Within r²SCAN+rVV10, Sm(NH₂SO₃)₃·H₂O in P1̄ is found to have a 5d orbital population per Sm atom (occupied states) of 1.2, an occupied Sm 5d band center relative to the valence band maximum of -4.51 eV, a 2p orbital population per N atom (occupied states) of 4.3, an occupied N 2p band center relative to the valence band maximum of -4.11 eV, a 1s orbital population per H atom (occupied states) of 0.4 and an occupied H 1s band center relative to the valence band maximum of -6.67 eV.

the La-Ir-Ga compound La₃Ir₄Ga₂ in C2/m was studied in r²SCAN, where its 4s orbital population per Ga atom (occupied states) equals 1.2, its Ga 4s-band center vs. EF (occupied states) equals -7.17 eV, its 4p orbital population per Ga atom (occupied states) equals 2.1 and its Ga 4p-band center vs. EF (occupied states) equals -3.27 eV.